{"compound": "SnW2TaSe3S5", "space_group": "P3m1", "method": "PBE+D3(BJ)", "density of electronic states g(E) within roughly 0.4 eV on either side of the Fermi level [states/eV per atom]": 0.323}
{"compound": "W2MoN3", "space_group": "P-62c", "method": "vdW-DF", "remark": "doubtful: the cell's symmetry or starting geometry may have kept it from a lower structure", "density of electronic states g(E) within roughly 0.4 eV on either side of the Fermi level [states/eV per atom]": 0.548}
{"compound": "FeTa3S6", "space_group": "P6_322", "system": "ε_[0001] = -1.5%, uniaxial", "method": "AM05", "density of electronic states g(E) within roughly 0.4 eV on either side of the Fermi level [states/eV per atom]": 0.377, "spin polarization around the Fermi energy [%]": 0.43, "largest local magnetic moment (spin contribution) [Bohr magnetons]": 0.067}
{"compound": "Ti2Hf4C3N3", "space_group": "Pm", "system": "shear strain of +6.75% between the [001] and [010] directions", "method": "PBEsol", "density of electronic states g(E) within roughly 0.4 eV on either side of the Fermi level [states/eV per atom]": 0.268, "strain energy per atom [meV/atom]": 32.24, "shearing stress (τ) [GPa]": 13.67}
{"compound": "ZrTa2C3", "space_group": "C2/m", "method": "PBE", "density of electronic states g(E) within roughly 0.4 eV on either side of the Fermi level [states/eV per atom]": 0.285}
{"compound": "SnMn3P", "space_group": "R-3m", "method": "PBE", "density of electronic states g(E) within roughly 0.4 eV on either side of the Fermi level [states/eV per atom]": 0.583, "largest local magnetic moment (spin contribution) [Bohr magnetons]": 2.667}
{"compound": "CoMn15", "space_group": "Pm-3m", "method": "PBE", "density of electronic states g(E) within roughly 0.4 eV on either side of the Fermi level [states/eV per atom]": 1.587, "spin polarization around the Fermi energy [%]": 59.24, "largest local magnetic moment (spin contribution) [Bohr magnetons]": 2.028}
{"compound": "ordered Ta0.875Nb0.125C", "space_group": "C2/m", "system": "biaxially strained by +1% in the (001) plane", "method": "r²SCAN+D3(BJ)", "density of electronic states g(E) within roughly 0.4 eV on either side of the Fermi level [states/eV per atom]": 0.314}